crystal  case  method  remark  log10 of the net rate per site in s⁻¹, ignoring competing reactions (150 °C)  log10 of the net rate per site in s⁻¹, ignoring competing reactions (250 °C)  log10 of the net rate per site in s⁻¹, ignoring competing reactions (350 °C)  log10 of the net rate per site in s⁻¹, ignoring competing reactions (450 °C)
amorphous SiO2 surface with an OH density of 4.1 nm⁻²  reaction O-H* + Si3H8 → O-SiH2(SiH3)* + SiH4, lateral cell area 1.45 nm², under 10 Pa of gas  transition-state theory on ωB97M-V//r2SCAN+rVV10  r2SCAN+rVV10 missed its lab check on sticking probabilities; one patch of a glass that a learned potential made; the slab has a lower form; with estimated vibrations  -16.2  -13.4  -11.4  -10.0